{"formula": "ordered Cs₀.₅Na₀.₅AgSe", "sg": "P3̄m1", "xc": "LMBJ", "directionally averaged hole effective mass (harmonic mean) [m₀]": 0.357}
{"formula": "ordered Mg₀.₄Zn₀.₆Se", "sg": "R3m", "xc": "TM", "directionally averaged hole effective mass (harmonic mean) [m₀]": 0.387}